First-principles data

rev-vdW-DF2 gives the band of the Si-O stretch of OH bonded to Si (mixed with the motion of the slab's own bonds; bend of OH bonded to Si; 2 modes per cell) at the reacting site before the step O-SiMe3* + ZnEt2 → O-ZnEt* + SiMe3Et (earlier: SiMe3(NMe2) binds at O-H and loses NMe2 as HNMe2) on OH-terminated α-cristobalite SiO₂(101) with 4.9 single Si-OH groups per nm² (1.6 nm² per periodic cell) (remark: such values missed their lab check in r2SCAN+rVV10) an intensity-weighted band center in the harmonic approximation of 948 cm-1. r2SCAN+rVV10 gives the band of the Hf-O stretch of O bonded to Hf and Si (mixed with the skeletal bend at Si bonded to two C, N and O; one mode per cell) at the reacting site after the step O-H* + SiMe2(NMe2)2 → O-SiMe2(NMe2)* + HNMe2 on hydroxyl-terminated monoclinic HfO₂(-111) with 2.3 terminal and 2.3 bridged OH per nm² (1.3 nm² per periodic cell) (remark: such values missed their lab check in r2SCAN+rVV10; the product may have lower forms; less sure, as it couples to atoms that were held) a vibrational frequency in the harmonic approximation of 490 cm-1 and a harmonic wavenumber with deuterium substituted for hydrogen of 462 cm-1. PBEsol gives the band of the scissor of NH2 bonded to Si (4 modes per cell) at the reacting site after the step N-H* + SiMe3(NMe2) → N-SiMe3* + HNMe2 on amorphous Si₃N₄ with 4.3 NH₂/nm² and 4.3 NH/nm² (1.2 nm² per periodic cell) (remark: such values missed their lab check in r2SCAN+rVV10; one small patch, and a learned potential made the glass; the product may have lower forms) an intensity-weighted band center in the harmonic approximation of 1486 cm-1.